Calculations on the Cl_O defect in brookite O2Ti (8c position, (x, y, z) = (0.18, 0.51, 0.35), growth chemical potentials minimizing the defect's E_form) with r²SCAN with HSE06 band edges (remark: further charges may be stable) yield an E_form (E_F at midgap) of 0.22 eV.

With r²SCAN with HSE06 band edges, we obtain for the Sb_Ge defect in GeO6SrTe [P312, #149] (optimal growth conditions for forming the defect) (remark: further charges may be stable) an E_form (E_F at midgap) of -0.26 eV.

With r²SCAN with HSE06 band edges, we obtain for Mn on Hf's site in Li2HfO3 [C2/c] (in the growth that favours it most) (remark: further charges may be stable) an E_form (E_F at midgap) of 0.51 eV.

With r²SCAN with HSE06 band edges, we obtain for the Ti_Al defect in berlinite (AlO4P) (optimal growth conditions for forming the defect) an E_form (E_F at midgap) of 0.58 eV.

With r²SCAN with HSE06 band edges, we obtain for the H_i defect in CdO [Fm-3m, #225] (optimal growth conditions for forming the defect) an E_form (E_F at midgap) of -0.26 eV.

With r²SCAN with HSE06 band edges, we obtain for the Sb_Sn defect in LiNbO3-type MgO3Sn (optimal growth conditions for forming the defect) (remark: further charges may be stable) an E_form (E_F at midgap) of -0.97 eV.

Calculations on Gd on Zn's site in chalcopyrite ZnSnP2 [I-42d] (in the growth that favours it most) with r²SCAN with HSE06 band edges yield an E_form (E_F at midgap) of 2.21 eV.

With r²SCAN with HSE06 band edges, we obtain for La on Ba's site in BaWTeO5F2 [P21/c] (in the growth that favours it most) (remark: further charges may be stable) an E_form (E_F at midgap) of 0.71 eV.